DD-r2SCANH with spin-orbit coupling gives luzonite-type Ga₀.₇₅Al₀.₂₅As an excess of the least direct gap over the band gap by DD-r2SCANH of 0.00 eV.